DFT results

Formula & Symmetry & Functional & Enthalpy of formation [eV/atom] \\
\hline
Mn-Co-Ni-Pd compound Mn8Co10NiPd & I4/mmm, tetragonal & r2SCAN & -0.1 \\